Simulation summary

We ran LAK ΔSCF on r2SCAN geometries on a Zn atom (neighbours O at 1.94, 1.96 and 2.08 Å; H at 1.58 Å; nearest metal Zn at 3.02 Å; 1.58 Å from the defect) at interstitial H (charge -1; as H on metal; nearest metals Zn at 1.6 Å, Zn at 1.7 Å, Zn at 3.0 Å, Ga at 3.1 Å and Zn at 3.2 Å) in InGaZnO4 (amorphous) (remark: not checked against measurements; a learned potential made the glass; usually not the lowest form at this charge; without the cell's charged background, about 0.2 eV higher per unit of positive charge) and found that its core-level Zn 2p binding-energy shift (relative to its element's mean in the defect-free film) is -0.30 eV.